DFT results

HSE06 gives Ag on Zn's site next to interstitial H in zinc-blende ZnS (F-43m) (in its lowest form at each charge) (remark: the pair may not be bound; not checked against measurements) a (0/2-) charge transition level above the VBM of 3.05 eV, a pressure dependence of the (0/-2) level above E_V, d(E_T − E_V)/dP of -8 meV/GPa and a pressure coefficient of the depth of the (0/-2) charge transition level below the conduction band edge of 71 meV/GPa.

HSE06 on r²SCAN geometries gives AlP:C (F-43m, [C] = 1.5×10²¹ cm⁻³, 6.25% of the P sublattice) (periodic array of neutral dopants, at the undoped r2SCAN lattice, no spin-orbit coupling) (remark: not checked against measurements) a doping-induced shift of the lowest level of the split conduction band edge of 0.055 eV, a spectral weight (split conduction band edge, lowest level) of 66 %, a doping-induced shift of the second-lowest level of the split conduction band edge of 0.244 eV and a spectral weight of the second-lowest sublevel of the split CBM of 32 %.

GGA-PBEsol gives a random distribution of Rh on the Cu sublattice of tetragonal CuAl2 (I4/mcm, tetragonal) (11.9 per 100 lattice sites, or 36% of the Cu sites) a density of 4.91 g/cm^3 and a volume dilatation referred to a perfect lattice of as many sites (uncertain by no less than 0.5 percentage points) of 2.3 %.

r²SCAN predicts that cubic LiF (Fm-3m, cubic) (in shear on (111) along [11-2], other stresses relaxed) has an energy increase ΔE relative to the unsheared crystal at 1.4% shear strain of 0.3 meV per atom, an energy increase ΔE relative to the unsheared crystal at 3.5% shear strain of 1.6 meV per atom, an energy increase ΔE relative to the unsheared crystal at 7% shear strain of 6.6 meV per atom, an energy increase ΔE relative to the unsheared crystal at 10.5% shear strain of 14.9 meV per atom, an energy increase ΔE relative to the unsheared crystal at 14% shear strain of 26.1 meV per atom and an energy increase ΔE relative to the unsheared crystal at 17.5% shear strain of 40.0 meV per atom.

GGA-PBEsol predicts that interstitial indium (In_i) diffusion in cubic Sc2O3 (Ia-3, cubic) (path: the lowest for long-range travel, charge +1) (remark: not checked against measurements) has a migration barrier of 1.45 eV.

r²SCAN on r²SCAN+rVV10 geometries gives an F atom (bonded to 3 In of the surface) of reacted MoF6 (split into F5MoO (with O from the slab, on In) and F (on In)) on (111) facet of In2O3 in the bixbyite structure, hydroxylated to 3.4 bridging OH per nm² (coverage 0.56 per nm²) (remark: other products may be lower) a ground-state partial charge on F from Bader analysis of -0.78 e, a final-state Bader charge of F, including the core-hole charge of -0.06 e and a gain in QTAIM electron population of the adsorbate due to the core hole (exaggerates the charge transfer) of 0.31.

RPBE//rev-vdW-DF2 gives atomic Cl adsorbed on Si-terminated NiSi2(111) precovered with 6.1 I per nm² (1.15 nm² cell) (remark: the same calculation in rev-vdW-DF2 missed its lab check on clean surfaces) an adsorption energy (negative values indicate binding) of -2.66 eV and an adsorption energy penalty vs. the clean surface (positive = weaker binding) of 0.56 eV.

r²SCAN+rVV10//rev-vdW-DF2 gives the reaction HCOOH* → CHOH* + O* on Ru(0001) precovered with 1.9 (MeCp) per nm² (1.59 nm² cell) (remark: the same calculation in rev-vdW-DF2 missed its lab check on clean surfaces' barriers; an adsorbed state may be short-lived) a reverse barrier referenced to the products adsorbed separately of 1.39 eV.

r²SCAN predicts that an O atom (bonded to 2 Ga and 1 Zn; 3.20 Å from the defect) at an O vacancy holding one H (charge +1; as H on metal; the missing O was bonded to 2 Ga and 1 Zn; nearest metals Zn at 1.9 Å, Ga at 2.0 Å, Ga at 2.5 Å, Ga at 3.1 Å and Ga at 3.2 Å) in Ga-Zn-O in the amorphous phase (Ga:Zn at. ratio 2:1) (remark: such values missed their lab check; a learned potential made the glass; the sign means little, as η is near 1) has a ¹⁷O QCC (C_Q) of 5.10 MHz and an EFG asymmetry parameter η of 0.95.

PBE0-D3(BJ)/SMD//B3LYP-D4 predicts that HF-induced cleavage of the Sn-O bond in the Sn(OH)3-OZn(OH)(H2O)2 cluster model of an In, Ga, Zn or Sn oxide (e.g. IGZO or ITO), in aqueous solution (3 further explicit waters, etchant at 1 mol/L, a path on which the metal first binds the new group) (remark: this method missed its lab check; includes the metal's uptake of water; the metal may hold too few waters; forms with a further bridge, which can be much lower, were left out) has a free energy of the Sn–F bond-forming transition state TS1 relative to the isolated reactants at 25 °C of -73.4 kJ/mol, a relative Gibbs energy ΔG of the intermediate (bond uncleaved, incoming non-water group bound to the metal, 25 °C, separated reactants as zero) of -120.0 kJ/mol and a Gibbs energy of the Sn–O cleavage transition state (TS2) at 25 °C measured from the reactants at infinite separation of -61.6 kJ/mol.

optB86b-vdW on r²SCAN geometries predicts that interstitial rhodium (Rh_i) diffusion in cubic Ni3Si (Pm-3m, cubic) (remark: not checked against measurements) has a migration barrier within the (010) plane of 1.19 eV, a migration energy for three-dimensional diffusion of 1.35 eV and a solution energy at the highest saddle point, relative to bulk Rh of 4.60 eV.

ωB97M-V/SMD//B3LYP-D4 with no outer waters predicts that the aqueous half-reaction [VOF2(OH)(H2O)]⁻ + H2O + H⁺ + e⁻ → [VF2(OH)2(H2O)2]⁻ (remark: this method missed its lab check; the method's mean absolute error on like measurements is 0.49 V) has a standard-state reduction potential referenced to SHE of 0.15 V.

HSE06 on r²SCAN geometries predicts that an O atom (bonded to 3 In and 1 Zn at 1.95 to 2.50 Å) in amorphous In-Ga-Zn-O (In:Ga:Zn = 10:1:1) (defect-free, quenched sample 6) (remark: such values missed their lab check; a learned potential made the glass) has a ¹⁷O QCC (C_Q) of 4.49 MHz.

HSE06 on r²SCAN geometries gives a Zn atom (bonded to 4 O; 3.56 Å from the defect) at an O vacancy holding two H (charge 0; as two H on metals; the missing O was bonded to 2 In and 1 Zn; nearest metals Zn at 1.9 Å, In at 2.2 Å, In at 2.4 Å, Zn at 3.2 Å and In at 3.4 Å) in In-Zn-O in the amorphous phase (In:Zn at. ratio 5:1) (remark: such values missed their lab check; a learned potential made the glass; the structure isn't a minimum in HSE06) a ⁶⁷Zn quadrupole coupling constant (C_Q) of -15.7 MHz.

ωB97M-V/C-PCM//B3LYP-D4 predicts that the breaking of the Ti-O bond in a cluster model of TiO2, Ti(OH)F2-OTi(OH)3, by aqueous H2O2 along a pathway that preserves the latter's O-O bond (3 further explicit waters, etchant at 1 mol/L, a path on which the metal first binds the new group) (remark: this method missed its lab check; includes the metal's uptake of water; the metal may hold too few waters; forms with a further bridge, which can be much lower, were left out) has a Gibbs free energy of the third intermediate (bond intact, new non-water ligand on the metal) relative to the separated reactants at 25 °C of -67.4 kJ/mol, a G_rel of the 4th TS (Ti–O bond-breaking step, 25 °C, separated reactants as reference) of -25.5 kJ/mol and a relative free energy of the product complex (PC) at 25 °C, with the sum of the isolated reactants set to zero of -48.0 kJ/mol.

r²SCAN on r²SCAN+rVV10 geometries predicts that an Al atom (bonded to O and 2 C, and to O of the surface) of intact adsorbed AlMe2(OiPr) on (0001) face of SiC (4H polytype) bearing one OH per uppermost Si atom (coverage 1.02 per nm²) (remark: an idealized termination) has a ground-state partial charge on Al from Bader analysis of 2.36 e, a final-state Bader charge of Al, including the core-hole charge of 2.57 e and a gain in QTAIM electron population of the adsorbate due to the core hole (exaggerates the charge transfer) of 0.15.

rev-vdW-DF2 predicts that the reaction SiH3Cl* → SiH2Cl* + H* on Ni-terminated δ-Ni2Si(100) (axes b < a < c) precovered with 13.4 Si per nm² (1.05 nm² cell) (remark: not checked against measurements; the surface itself rearranges) has a surface reaction energy ΔE, each adsorbate in its own cell of -1.32 eV.

HSE06 on r²SCAN geometries gives an O atom (bonded to 1 In, 1 Ga and 2 Zn at 1.86 to 2.21 Å) in amorphous In-Ga-Zn oxide (In:Ga:Zn = 1:3:6) (defect-free, quenched sample 6) (remark: such values missed their lab check; a learned potential made the glass) a ¹⁷O QCC (C_Q) of 1.54 MHz.

RPBE//rev-vdW-DF2 predicts that MoF5 adsorbed on Si-terminated Mo3Si(110) precovered with 17.7 Si per nm² (1.35 nm² cell) (remark: the same calculation in rev-vdW-DF2 missed its lab check on clean surfaces; the surface itself rearranges; an adsorbed state may be short-lived; the search may have missed a lower arrangement of the layer) has an adsorption energy penalty vs. the clean surface (positive = weaker binding) of 0.80 eV.

HSE06 gives an As vacancy in the interfacial region between Al2O3 and the Ga-terminated GaAs(001) substrate (1.7 Å into the GaAs from interface 1, the upper cation-terminated (001) face of GaAs against Al2O3, at a site bonded to 4 Ga) (remark: one site in one model; the defect moves or rebonds away from this site; includes a wider rearrangement of the stack; not converged with the cell's size; this method missed its lab check) a -1/-3 CTL relative to the GaAs VBM of 1.05 eV, an E_c − E(-1/-3), GaAs of 0.20 eV, a thermodynamic transition level ε(-1/-3) relative to the valence band maximum of amorphous Al2O3 of 3.80 eV and a separation between the amorphous Al2O3 conduction-band edge and the -1/-3 trap level, E_C − E_t of 1.63 eV.

r²SCAN-D4/SMD//B3LYP-D4 gives hydrolysis of the Sn–O bond in the SnO2 cluster model Sn(OH)F2-OSn(OH)3 by H2O in aqueous solution (3 further explicit waters, in pure water, hydrolysis) (remark: this method missed its lab check; includes the metal's uptake of water; the metal may hold too few waters; forms with a further bridge, which can be much lower, were left out) a G_rel of the reactant complex (RC) at 25 °C, with the infinitely separated reactants set to zero of -156.7 kJ/mol, a G(TS) − ΣG(isolated reactants) for Sn–O bond cleavage at 25 °C of -103.4 kJ/mol and a relative free energy of the product complex (PC) at 25 °C, with the sum of the isolated reactants set to zero of -126.1 kJ/mol.

r²SCAN predicts that Re migration by the vacancy mechanism in NiAl (Pm-3m) (on Ni's site, paired with a vacancy of Ni) (remark: this method missed its lab check) has an extrinsic diffusion activation energy (fixed vacancy concentration) of 3.60 eV.

HSE06 predicts that Sn on In's site next to a vacancy of P in zinc-blende InP (F-43m) (charge +1, spin 1/2, about Cs symmetry, nucleus: P with 3 In at 2.57 Å and 1 Sn at 2.61 Å, 4.83 Å from the atom with the most spin) (remark: this charge is never the stable one) has a N↑ − N↓ in the atom's Voronoi cell of 0.029 electrons, a s-orbital spin population in the atom's PAW sphere of 0.004 electrons and a N_p↑ − N_p↓ in the atom's PAW sphere of 0.013 electrons.

HSE06 on r²SCAN geometries predicts that a Ga atom (bonded to 5 O at 1.84 to 1.94 Å) in amorphous In-Ga-Zn-O (In:Ga:Zn = 1:2:1) (defect-free, quenched sample 6) (remark: such values missed their lab check; a learned potential made the glass) has a ⁷¹Ga quadrupole coupling constant (C_Q) of 8.2 MHz.

HSE06 predicts that a pair made of a boron vacancy and sulfur incorporated on the nitrogen sublattice in zinc-blende BN (charge -1, spin 1/2, about C3v symmetry, nucleus: B with 4 N at 1.49 to 1.58 Å, 2.83 Å from the atom with the most spin, mean of 6 alike) has a ¹¹B nuclear quadrupole coupling eQV_zz/h of -0.93 MHz, an EFG asymmetry parameter η of 0.27, a N↑ − N↓ in the atom's Voronoi cell of -0.002 electrons, a s-orbital spin population in the atom's PAW sphere of -0.001 electrons and a N_p↑ − N_p↓ in the atom's PAW sphere of -0.003 electrons.

rev-vdW-DF2 with HSE06 band edges predicts that ruthenium incorporated on the indium sublattice in cubic ordered In0.25Al0.75As (P-43m, cubic) (an ordered alloy, with the pure elements as reservoirs) (remark: not checked against measurements) has an E_form (E_F at midgap) of 2.32 eV and a lowest-formation-energy charge state at midgap of 0.00 e.

r²SCAN+rVV10 + spin-orbit coupling predicts that an Pd atom at an interstitial site inside a suspended 2H-MoSe2 monolayer (remark: the same atoms are lower as another defect; such values missed their lab check) has a (2+/+) charge transition level above the VBM of -0.43 eV, a (2+/+) charge transition level below the CBM of 1.89 eV, an ε(+2/+1) − E_vac of -5.91 eV, a (+/0) charge transition level above the VBM of 0.38 eV, a (+/0) charge transition level below the CBM of 1.08 eV and an ε(+1/0) − E_vac of -5.10 eV.

HISS predicts that a pair made of the hydrogen interstitial and carbon incorporated on the nitrogen sublattice in β-Si3N4 (on the N site with 3 Si neighbours at a mean 1.74 Å, net spin 1 μB at charge -1 and 0 μB at charge -2, in a metastable form at charge -1) (remark: one charge is never the lowest (negative U); the pair isn't bound at some charges; such values missed their lab check) has a Franck–Condon shift d_FC in charge state -1, from the geometry of charge state -2 of 1.52 eV and a Franck–Condon shift d_FC in charge state -2, from the geometry of charge state -1 of 3.50 eV.

ωB97X-D3(BJ) predicts that gaseous Zr(OH)3Cl has a dipole moment μ of 3.77 D.

LAK on r²SCAN geometries predicts that a Zn atom (bonded to 3 O; to 4 O without the defect; 1.56 Å from the defect) at an O vacancy (charge 0; the missing O was bonded to 4 Zn; nearest metals Zn at 1.6 Å, Zn at 1.7 Å, Zn at 1.8 Å, Zn at 2.4 Å and Zn at 3.4 Å) in In-Zn-O in the amorphous phase (In:Zn at. ratio 1:2) (remark: such values missed their lab check; a learned potential made the glass) has a ⁶⁷Zn quadrupole coupling constant (C_Q) of 15.7 MHz.

finite-field PBEsol predicts that those unreacted O-H bonds that were held in place (6 per cell) around the step O-H* + SiMe3(NMe2) → O-SiMe3* + HNMe2 on surface-hydroxylated α-Al2O3(1-102) with both non-bridging (4.1 nm⁻²) and bridging (4.1 nm⁻²) OH (1.2 nm² cell) (remark: not checked against measurements; each bond is taken as a local mode) has a pre-reaction IR intensity summed over their stretching modes, with the field perpendicular to the surface of 421 km/mol.

HISS predicts that interstitial H near the interface of SiO2 on the polar faces of Al0.25Ga0.75N (4.8 Å into the Al0.25Ga0.75N from interface 2, the N face, (000-1), of Al0.25Ga0.75N against SiO2, bonded to 1 N at charge +1, bonded to 3 Al at charge -1) (remark: one site in one model; the same calculation in HSE06 missed its lab check) has a +1/-1 CTL relative to the Al0.25Ga0.75N VBM of 3.19 eV.